Compound  Symmetry  System  Method  Result
Li2MgIr3Ni3Ga3  Imm2  -  PET-OMat-S (machine-learned potential)  aggregate shear-wave velocity V_S 2.487 km/s; θ_D from the mean sound velocity 353.1 K
TaPd  P4/nmm  +1.6% uniaxial strain along [100]  HSE06  calculated band-gap energy 0.00 eV